Calculated properties

[DFT (r2SCAN)] orthorhombic gadolinium copper germanide (Gd₃Cu₄Ge₄) [No. 71], 155Gd Mössbauer spectrum: average Mössbauer isomer shift (IS) referenced to a source in a matrix of SmPd₃ = 0.51 mm/s